Q: What does r²SCAN give for HfPt$_6$In (P4/mmm)?
A: The reflectance at a wavelength of 450 nm is 62 %, the reflectance at a wavelength of 550 nm is 57 %, the reflectance at a wavelength of 633 nm is 60 % and the reflectance at a wavelength of 650 nm is 61 %.

Task: estimate the r2SCAN+rVV10 result for Ca$_8$Bi$_5$As (I$\bar{4}$).
Answer: 4p orbital population per As atom (occupied states) 4.9 and centre of gravity of the occupied As 4p states with respect to the Fermi energy -1.49 eV

Task: estimate the r2SCAN+U result for Na$_3$Cu(AsO$_4$)(CO$_3$) (P2$_1$/m).
Answer: EFG V$_{zz}$ (As) -3.67 ×10²¹ V/m², electric field gradient asymmetry η at the arsenic nucleus 0.10, modulus of the arsenic nuclear quadrupole coupling e²Qq/h 27.6 MHz and highest NQR transition frequency for As 13.8 MHz

Q: What does r²SCAN give for Ca$_5$Pt$_2$Ag$_2$ (Cmce)?
A: The 400–700 nm absorption cross section per volume of a sphere in water in the small-particle limit is 32 μm²/μm³ and the 700–1350 nm absorption cross section per volume of a sphere in water in the small-particle limit is 7.4 μm²/μm³.

Q: What does r²SCAN give for Co$_2$AsTe (P$\bar{6}$m2)?
A: The spectral width of the hyperbolic regime is 0.00 eV and the average imaginary part of the interband relative permittivity (800–2500 nm) is 43.

Task: estimate the r²SCAN result for BaAg (Cmcm).
Answer: Fermi-level density of states 0.75 per eV per atom

Q: What does r2SCAN+U give for BaMn$_2$AmO$_5$ (P4/mmm)?
A: The saturation magnetisation μ_0M_s is 0.57 T and the Fermi-level spin polarization is 42 %.

Task: estimate the r2SCAN+rVV10 result for Dy$_5$Bi$_3$ (Pnma).
Answer: 5d orbital population per Dy atom (occupied states) 2.2, centre of gravity of the occupied Dy 5d states with respect to the Fermi energy -1.87 eV, 6s orbital population per Bi atom (occupied states) 1.6, centre of gravity of the occupied Bi 6s states with respect to the Fermi energy -11.46 eV, 6p orbital population per Bi atom (occupied states) 3.7 and centre of gravity of the occupied Bi 6p states with respect to the Fermi energy -3.07 eV